- ordered CsK0.5Na0.5AuAs (space group Pm, #6): r2SCAN calculated band gap 1.3 eV
- Mg4ZnIn5 (space group P-1), neutral Mg interstitial, 30-atom cell, from the pure elements: LDA (remark: doubtful: it includes the strain energy of another functional's geometry) formation energy E_f 0.1 eV
- CaRh2GeP (space group I4mm, #107), (100) facet, film 4.0 angstroms in thickness: HSE06 mean density of states in a window of roughly ±0.2 eV centred on E_F 0.437 states/eV per atom
- Ag4Al3 (space group Cm), (010) surface, 5.9 Å film: HISS (remark: doubtful: it includes the strain energy of another functional's geometry) surface energy σ 1.0 J/m²